Simulation summary

We ran r²SCAN+rVV10 on a surface Al atom (bonded to 3 O, and to N of the adsorbate; 0.3 Å above the adsorbate-free surface's top heavy atom) beside intact adsorbed HNEtMe on bare α-Al2O3(0001) (coverage 0.73 per nm²) and found that its bond distance R(Al–O) is 1.72 Å and its aluminum–nitrogen bond distance to the adsorbate is 1.97 Å.

We ran r²SCAN+rVV10 on an Al atom (bonded to O and 2 C, and to O of the surface) of intact adsorbed AlMe2(OiPr) on OH- and NH-covered beta-phase Si3N4(0001) (6.0 and 6.0 per nm², respectively) (θ = 0.67 nm⁻²) (remark: the surface is metastable, as it has a lower form) and found that its bond distance R(Al–O) is 1.82 Å, its bond distance R(Al–C) is 1.96 Å, its distance from adsorbate Al to the bonded surface O atom is 1.91 Å and its height relative to the topmost heavy atom of the surface before adsorption is 1.7 Å.